Simulation summary

| Formula | Case | Functional | Remark | IR intensity per cell with the field normal to the surface [km/mol] |
|---|---|---|---|---|
| hydroxylated (101) face of α-cristobalite SiO2 with 4.9 OH nm⁻² present as single silanols | band of the O-H stretch of hydrogen-bonded OH bonded to Si (2 modes per cell) at the reacting site before the step Hf-O-H* + GaMe3 → Hf-O-GaMe2* + CH4 (earlier: HfCl4 binds at O-H and loses Cl as HCl, then H2O replaces the grafted group's Cl with OH, releasing HCl (three times)), 1.6 nm² cell | r²SCAN+rVV10 | not checked against measurements | 440 |